LDA gives La3YSe6 (P3m1) a ΔH_f of -1.89 eV atom⁻¹.